{"compound": "Cu3 Ni4 O12 Tm1", "space_group": "Im-3", "method": "r2SCAN, from the Fermi surface", "mean plasma frequency [eV]": 2.47}